Computed values

Nb3WS8 [R-3m] by SCAN+rVV10 => density of states within about 0.4 eV of the Fermi energy 0.495 states/eV per atom
Zr2Si [I4/mcm], Li substituting for Zr, 1 in 16 by DFT-HSE06 => density of states within about 0.4 eV of the Fermi energy 0.500 states/eV per atom
Ga5N2PAs2 [R3m], (11-20) slab, film 3.6 angstroms in thickness by DFT-PBEsol => conduction band minimum below the vacuum level 3.60 eV
Ba4AgGe [C2/c], (001) slab, film 9.2 angstroms in thickness by PET-OMAD-S (machine-learned potential) => E_surf 0.35 J m⁻²
Pb2CdTe3 [P-3m1], neutral tellurium vacancy (V_Te) (next to 3 Cd and 3 Pb), pure-element reservoirs, 24-atom supercell by DFT-PBEsol => formation enthalpy 1.80 eV
beta-BFO, (100) slab, film 8.3 angstroms in thickness by DFT-HSE06 (remark: not the ground state) => average nearest-neighbor distance ⟨d_NN⟩ 2.020 Å, film thickness measured between the outermost atomic centers 7.505 Å, min. internuclear distance 1.862 Å
CsRbAg2HfSe4 [P2], neutral silver vacancy (V_Ag) (site 1 of 2), 36 atoms per supercell by DFT-PBEsol => calculated max. energy gap near E_F 1.764 eV, calculated energy gap between occupied and unoccupied states 0.000 eV
Ba3CaTe4 [P2/c] by DFT (LDA) => calculated max. energy gap near E_F 1.460 eV, calculated energy gap between occupied and unoccupied states 1.460 eV
Ca3Mg2Au3 [P-31m], neutral calcium-on-gold antisite defect (Ca_Au), pure-element reservoirs, 48-atom supercell by DFT (LDA) (remark: doubtful: it includes the strain energy of another functional's geometry) => formation enthalpy 1.80 eV
ZrTa2MoS8 [Pmm2] by r2SCAN+rVV10 => a 3.340 Å, lattice parameter b 12.34 Å, c 5.826 Å
In3Ga2Al3As8 [P222], substitutional magnesium on the indium site (Mg_In) (site 2 of 3), 1 out of 6 by r2SCAN+D3(BJ) => substitution energy E_sub 0.17 eV
Ca2Pt3PdSi4 [C222], substitutional germanium on the silicon site (Ge_Si) (site 2 of 3), 1 out of 12 by r2SCAN+SOC => density of states within about 0.4 eV of the Fermi energy 0.421 states/eV per atom